Computed values

Calculations on trigonal Pt2Al3 (space group P-3m1, trigonal) (biaxially strained by -1.5% in the (0001) plane) with GGA-PBEsol yield a resistivity from phonons at 300 K (in the basal plane) of 5.116 μΩ cm, a resistivity from phonons at 300 K (along c) of 8.958 μΩ cm, an electron-phonon coupling constant λ of 0.165 and an electrons' mean free path at 300 K of 30.77 nm.